Relaxed structures from a DFT study of HCOO adsorbed on Ru(0001) precovered with 9.8 O per nm²

They can include metastable forms and reference structures, such as a clean host or a free molecule. Learned potentials proposed many of the starting structures, and made any amorphous part.

A slab (CHO12Ru64), relaxed in rev-vdW-DF2 with the first 32 atoms held:
78
Lattice="10.8425 0 0 -5.4212 9.3898 0 0 0 22.5" pbc="T T F"
Ru 0 1.565 6
Ru 2.711 1.565 6
Ru 5.421 1.565 6
Ru 8.132 1.565 6
Ru -1.355 3.912 6
Ru 1.355 3.912 6
Ru 4.066 3.912 6
Ru 6.777 3.912 6
Ru -2.711 6.26 6
Ru 0 6.26 6
Ru 2.711 6.26 6
Ru 5.421 6.26 6
Ru -4.066 8.607 6
Ru -1.355 8.607 6
Ru 1.355 8.607 6
Ru 4.066 8.607 6
Ru 1.355 0.783 8.138
Ru 4.066 0.783 8.138
Ru 6.777 0.783 8.138
Ru 9.487 0.783 8.138
Ru 0 3.13 8.138
Ru 2.711 3.13 8.138
Ru 5.421 3.13 8.138
Ru 8.132 3.13 8.138
Ru -1.355 5.477 8.138
Ru 1.355 5.477 8.138
Ru 4.066 5.477 8.138
Ru 6.777 5.477 8.138
Ru -2.711 7.825 8.138
Ru 0 7.825 8.138
Ru 2.711 7.825 8.138
Ru 5.421 7.825 8.138
Ru -4.055 8.594 10.245
Ru 4.057 8.597 10.244
Ru -0.003 1.592 10.27
Ru 2.706 1.576 10.293
Ru 5.422 1.572 10.265
Ru 8.133 1.576 10.294
Ru -1.338 3.914 10.263
Ru 1.342 3.912 10.261
Ru 4.067 3.907 10.257
Ru 6.779 3.91 10.256
Ru -2.708 6.269 10.3
Ru -0.003 6.281 10.261
Ru 2.701 6.268 10.3
Ru 5.42 6.255 10.28
Ru -1.349 8.583 10.251
Ru 1.345 8.584 10.254
Ru 4.092 5.496 12.346
Ru 6.745 5.497 12.346
Ru 1.345 0.786 12.427
Ru 9.493 0.787 12.428
Ru 4.033 0.858 12.434
Ru 6.811 0.859 12.436
Ru 2.813 3.1 12.406
Ru 8.028 3.099 12.4
Ru -1.389 5.489 12.411
Ru 1.386 5.486 12.413
Ru -2.718 7.809 12.401
Ru 2.719 7.809 12.4
Ru 5.422 7.788 12.38
Ru 5.419 3.026 12.487
Ru 0.002 3.106 12.483
Ru -0.002 7.831 12.478
O -1.482 3.928 13.622
O 1.482 3.927 13.628
O -4.065 8.533 13.637
O 4.069 8.534 13.636
O -1.399 8.659 13.638
O 1.403 8.656 13.635
O -0.002 1.534 13.691
O 0.003 6.23 13.665
O 4.041 2.363 13.806
O 6.801 2.363 13.805
O 4.282 5.474 14.425
O 6.55 5.465 14.425
C 5.416 5.464 14.993
H 5.416 5.454 16.097

A slab (CHO12Ru64), relaxed in rev-vdW-DF2 with the first 32 atoms held:
78
Lattice="10.8425 0 0 -5.4212 9.3898 0 0 0 22.5" pbc="T T F"
Ru 0 1.565 6
Ru 2.711 1.565 6
Ru 5.421 1.565 6
Ru 8.132 1.565 6
Ru -1.355 3.912 6
Ru 1.355 3.912 6
Ru 4.066 3.912 6
Ru 6.777 3.912 6
Ru -2.711 6.26 6
Ru 0 6.26 6
Ru 2.711 6.26 6
Ru 5.421 6.26 6
Ru -4.066 8.607 6
Ru -1.355 8.607 6
Ru 1.355 8.607 6
Ru 4.066 8.607 6
Ru 1.355 0.783 8.138
Ru 4.066 0.783 8.138
Ru 6.777 0.783 8.138
Ru 9.487 0.783 8.138
Ru 0 3.13 8.138
Ru 2.711 3.13 8.138
Ru 5.421 3.13 8.138
Ru 8.132 3.13 8.138
Ru -1.355 5.477 8.138
Ru 1.355 5.477 8.138
Ru 4.066 5.477 8.138
Ru 6.777 5.477 8.138
Ru -2.711 7.825 8.138
Ru 0 7.825 8.138
Ru 2.711 7.825 8.138
Ru 5.421 7.825 8.138
Ru 8.144 1.567 10.233
Ru 6.781 3.906 10.247
Ru -0.001 6.248 10.23
Ru -2.699 6.256 10.243
Ru 0.001 1.548 10.262
Ru 2.692 1.586 10.275
Ru 5.421 1.577 10.294
Ru -1.372 3.922 10.346
Ru 1.367 3.919 10.258
Ru 4.043 3.911 10.258
Ru 2.692 6.259 10.263
Ru 5.445 6.277 10.302
Ru -4.077 8.633 10.27
Ru -1.358 8.608 10.288
Ru 1.343 8.616 10.264
Ru 4.078 8.623 10.302
Ru 4.057 5.503 12.33
Ru 2.732 7.789 12.335
Ru 4.161 0.733 12.439
Ru 6.699 0.723 12.422
Ru 9.466 0.783 12.396
Ru -0.03 3.141 12.417
Ru 8.121 3.111 12.422
Ru 5.415 3.17 12.417
Ru -1.352 5.486 12.42
Ru 1.347 5.492 12.389
Ru 6.805 5.455 12.4
Ru -2.729 7.806 12.386
Ru 0.002 7.923 12.415
Ru 1.358 0.784 12.463
Ru 2.719 3.144 12.484
Ru 5.314 7.751 12.501
O 8.082 1.493 13.638
O 0.031 6.334 13.623
O -4.08 8.562 13.599
O 2.811 1.51 13.658
O -0.06 1.565 13.666
O 6.782 3.902 13.669
O 1.311 3.964 13.665
O 4.092 4.036 13.656
O -2.706 6.263 13.659
O 0.015 9.379 13.822
O 2.634 7.812 14.415
O 4.822 7.276 14.542
C 3.687 7.51 15.049
H 3.606 7.432 16.148

A slab (CHO12Ru64), relaxed in rev-vdW-DF2 with the first 32 atoms held:
78
Lattice="10.8425 0 0 -5.4212 9.3898 0 0 0 22.5" pbc="T T F"
Ru 0 1.565 6
Ru 2.711 1.565 6
Ru 5.421 1.565 6
Ru 8.132 1.565 6
Ru -1.355 3.912 6
Ru 1.355 3.912 6
Ru 4.066 3.912 6
Ru 6.777 3.912 6
Ru -2.711 6.26 6
Ru 0 6.26 6
Ru 2.711 6.26 6
Ru 5.421 6.26 6
Ru -4.066 8.607 6
Ru -1.355 8.607 6
Ru 1.355 8.607 6
Ru 4.066 8.607 6
Ru 1.355 0.783 8.138
Ru 4.066 0.783 8.138
Ru 6.777 0.783 8.138
Ru 9.487 0.783 8.138
Ru 0 3.13 8.138
Ru 2.711 3.13 8.138
Ru 5.421 3.13 8.138
Ru 8.132 3.13 8.138
Ru -1.355 5.477 8.138
Ru 1.355 5.477 8.138
Ru 4.066 5.477 8.138
Ru 6.777 5.477 8.138
Ru -2.711 7.825 8.138
Ru 0 7.825 8.138
Ru 2.711 7.825 8.138
Ru 5.421 7.825 8.138
Ru 0 1.566 10.289
Ru 2.712 1.583 10.255
Ru 5.422 1.584 10.27
Ru 8.137 1.567 10.265
Ru -1.354 3.903 10.269
Ru 1.364 3.923 10.26
Ru 4.058 3.907 10.285
Ru 6.76 3.925 10.252
Ru -2.727 6.252 10.258
Ru 0.017 6.255 10.268
Ru 2.697 6.263 10.258
Ru 5.433 6.266 10.32
Ru -4.078 8.598 10.265
Ru -1.365 8.603 10.268
Ru 1.371 8.604 10.268
Ru 4.061 8.592 10.253
Ru 4.079 0.781 12.326
Ru 6.715 0.752 12.337
Ru -1.327 5.515 12.337
Ru 0.006 7.863 12.335
Ru 1.383 0.757 12.412
Ru 9.467 0.879 12.415
Ru -0.104 3.096 12.425
Ru 5.441 3.096 12.403
Ru 8.203 3.065 12.42
Ru 1.289 5.498 12.409
Ru -2.675 7.82 12.409
Ru 2.668 7.83 12.379
Ru 2.703 3.112 12.483
Ru 4.064 5.481 12.508
Ru 6.801 5.464 12.511
Ru 5.418 7.848 12.497
O 2.777 1.481 13.649
O 1.223 3.92 13.646
O 3.963 8.71 13.632
O 4.1 3.846 13.679
O 6.839 3.785 13.651
O -2.529 6.256 13.671
O 2.576 6.321 13.674
O 5.424 6.274 13.715
O -4.018 8.639 13.675
O 9.473 2.341 13.821
O 6.649 0.596 14.419
O 0.089 8.025 14.425
C 0.673 8.998 14.99
H 0.698 8.988 16.093

A slab (CHO12Ru64), relaxed in rev-vdW-DF2 with the first 32 atoms held:
78
Lattice="10.8425 0 0 -5.4212 9.3898 0 0 0 22.5" pbc="T T F"
Ru 0 1.565 6
Ru 2.711 1.565 6
Ru 5.421 1.565 6
Ru 8.132 1.565 6
Ru -1.355 3.912 6
Ru 1.355 3.912 6
Ru 4.066 3.912 6
Ru 6.777 3.912 6
Ru -2.711 6.26 6
Ru 0 6.26 6
Ru 2.711 6.26 6
Ru 5.421 6.26 6
Ru -4.066 8.607 6
Ru -1.355 8.607 6
Ru 1.355 8.607 6
Ru 4.066 8.607 6
Ru 1.355 0.783 8.138
Ru 4.066 0.783 8.138
Ru 6.777 0.783 8.138
Ru 9.487 0.783 8.138
Ru 0 3.13 8.138
Ru 2.711 3.13 8.138
Ru 5.421 3.13 8.138
Ru 8.132 3.13 8.138
Ru -1.355 5.477 8.138
Ru 1.355 5.477 8.138
Ru 4.066 5.477 8.138
Ru 6.777 5.477 8.138
Ru -2.711 7.825 8.138
Ru 0 7.825 8.138
Ru 2.711 7.825 8.138
Ru 5.421 7.825 8.138
Ru 8.142 1.563 10.24
Ru -0.004 6.259 10.247
Ru -1.36 8.606 10.247
Ru 4.067 8.619 10.238
Ru -0.01 1.561 10.276
Ru 2.717 1.554 10.266
Ru 5.415 1.569 10.262
Ru -1.362 3.914 10.293
Ru 1.348 3.924 10.268
Ru 4.061 3.913 10.263
Ru 6.768 3.921 10.28
Ru -2.722 6.256 10.262
Ru 2.71 6.259 10.26
Ru 5.425 6.253 10.278
Ru -4.071 8.606 10.293
Ru 1.353 8.609 10.345
Ru 2.699 3.124 12.329
Ru 1.357 0.82 12.352
Ru 4.042 0.767 12.397
Ru 6.786 0.759 12.423
Ru 9.498 0.789 12.379
Ru 0.032 3.111 12.356
Ru 8.167 3.13 12.414
Ru -1.339 5.44 12.42
Ru 1.332 5.468 12.395
Ru 0.018 7.834 12.449
Ru 2.693 7.839 12.422
Ru 5.44 7.849 12.414
Ru -2.737 7.857 12.422
Ru 5.392 3.121 12.498
Ru 4.045 5.458 12.496
Ru 6.791 5.487 12.475
O -2.676 6.278 13.648
O 4.112 8.659 13.646
O 5.394 1.496 13.655
O 8.203 1.574 13.651
O 3.913 3.824 13.7
O 6.843 3.902 13.673
O 0.007 6.195 13.662
O 2.641 6.269 13.659
O 5.448 6.317 13.678
O -1.407 8.643 13.66
O 1.256 0.972 14.44
O 0.12 2.935 14.438
C 0.68 1.949 15.005
H 0.666 1.942 16.109

A slab (CHO12Ru64), relaxed in rev-vdW-DF2 with the first 32 atoms held:
78
Lattice="10.8425 0 0 -5.4212 9.3898 0 0 0 22.5" pbc="T T F"
Ru 0 1.565 6
Ru 2.711 1.565 6
Ru 5.421 1.565 6
Ru 8.132 1.565 6
Ru -1.355 3.912 6
Ru 1.355 3.912 6
Ru 4.066 3.912 6
Ru 6.777 3.912 6
Ru -2.711 6.26 6
Ru 0 6.26 6
Ru 2.711 6.26 6
Ru 5.421 6.26 6
Ru -4.066 8.607 6
Ru -1.355 8.607 6
Ru 1.355 8.607 6
Ru 4.066 8.607 6
Ru 1.355 0.783 8.138
Ru 4.066 0.783 8.138
Ru 6.777 0.783 8.138
Ru 9.487 0.783 8.138
Ru 0 3.13 8.138
Ru 2.711 3.13 8.138
Ru 5.421 3.13 8.138
Ru 8.132 3.13 8.138
Ru -1.355 5.477 8.138
Ru 1.355 5.477 8.138
Ru 4.066 5.477 8.138
Ru 6.777 5.477 8.138
Ru -2.711 7.825 8.138
Ru 0 7.825 8.138
Ru 2.711 7.825 8.138
Ru 5.421 7.825 8.138
Ru 0.001 1.572 10.24
Ru 1.348 3.911 10.234
Ru -4.061 8.604 10.242
Ru -1.36 8.601 10.238
Ru 2.705 1.565 10.34
Ru 5.433 1.558 10.258
Ru 8.121 1.565 10.256
Ru -1.344 3.911 10.262
Ru 4.061 3.929 10.262
Ru 6.754 3.936 10.297
Ru -2.73 6.266 10.305
Ru 0.003 6.268 10.293
Ru 2.716 6.258 10.257
Ru 5.416 6.257 10.26
Ru 1.359 8.624 10.262
Ru 4.055 8.615 10.326
Ru 8.138 3.14 12.331
Ru -1.356 5.457 12.348
Ru 1.364 0.779 12.398
Ru 4.049 0.78 12.43
Ru 9.489 0.782 12.425
Ru 2.703 3.108 12.435
Ru 5.404 3.117 12.393
Ru 0.012 3.157 12.391
Ru 1.324 5.479 12.405
Ru -2.675 7.83 12.399
Ru -0.009 7.799 12.414
Ru 2.715 7.83 12.418
Ru 5.426 7.836 12.396
Ru 6.807 0.795 12.484
Ru 6.876 5.407 12.509
Ru 4.077 5.486 12.457
O 0.012 1.576 13.635
O 5.469 6.288 13.613
O -4.05 8.602 13.641
O 5.402 1.597 13.662
O 8.183 1.681 13.669
O 1.305 3.933 13.666
O 4.086 3.879 13.656
O 2.683 6.29 13.652
O -1.355 8.548 13.68
O 1.375 8.562 13.667
O -1.274 5.468 14.436
O 7.379 4.928 14.542
C -2.331 5.156 15.058
H -2.256 5.064 16.156
